{"compound": "NiZn", "system": "(110) film, about 12 Å thick, with Mn for the outermost Zn", "method": "PBE", "remark": "doubtful", "electronic DOS in a window of about ±0.2 eV centered on the Fermi energy [states/eV per atom]": 0.513}
{"compound": "bcc Fe", "space_group": "Im-3m", "system": "(110) surface, 5.9 Å film", "method": "PBE", "electronic DOS in a window of about ±0.2 eV centered on the Fermi energy [states/eV per atom]": 1.003, "electron spin polarization in an energy window around E_F [%]": -40.86, "largest on-site spin moment [μ_B]": 2.672}